formula & case & method & remark & result \\
\hline
amorphous In-Ga-Zn-O (In:Ga:Zn = 2:3:1) & O atom (bonded to 2 Ga and 1 Zn; 3.51 Å from the defect) at an O vacancy (charge +2; the missing O was bonded to 2 Ga and 1 Zn; nearest metals Ga at 2.0 Å, Zn at 2.1 Å, Zn at 2.7 Å, Ga at 3.2 Å and Ga at 3.2 Å) & HSE06 on r2SCAN geometries & such values missed their lab check; a learned potential made the glass; includes a lasting rearrangement of the glass & quadrupole coupling C_Q of ¹⁷O 5.25 MHz \\
amorphous In-Zn-O with In:Zn = 1:2 & O atom (bonded to 2 In and 1 Zn; 3.83 Å from the defect) at interstitial H (charge -1; as a hydroxyl; nearest metals Zn at 2.5 Å, In at 2.8 Å, Zn at 2.9 Å, Zn at 3.1 Å and In at 3.1 Å) & HSE06 on r2SCAN geometries & such values missed their lab check; a learned potential made the glass; it may ionize in a larger cell; metals trap two of the electrons, and in HSE06 such forms are almost never as stable as charge +1 & quadrupole coupling C_Q of ¹⁷O 3.15 MHz \\
amorphous Ga-Zn oxide (Ga:Zn = 1:2) & O atom (bonded to 3 Zn; 3.87 Å from the defect) at interstitial H (charge -1; as H on metal; nearest metals Zn at 1.6 Å, Zn at 1.7 Å, Zn at 2.0 Å, Zn at 2.7 Å and Zn at 3.4 Å) & r2SCAN meta-GGA & such values missed their lab check; a learned potential made the glass; usually not the lowest form at this charge & quadrupole coupling C_Q of ¹⁷O 4.95 MHz; field-gradient asymmetry η 0.27 \\
amorphous In-Ga-Zn-O (In:Ga:Zn = 2:1:3) & O atom (bonded to 4 In and 1 Zn; to 3 In and 1 Zn without the defect; 3.46 Å from the defect) at an O vacancy holding one H (charge -1; as H on metal; the missing O was bonded to 2 In and 2 Zn; nearest metals In at 1.4 Å, In at 2.3 Å, Zn at 2.4 Å, Zn at 3.1 Å and Zn at 3.1 Å) & LAK on r2SCAN geometries & such values missed their lab check; a learned potential made the glass; it may ionize in a larger cell; metals trap two of the electrons, and in HSE06 such forms are almost never as stable as charge +1 & quadrupole coupling C_Q of ¹⁷O 1.94 MHz \\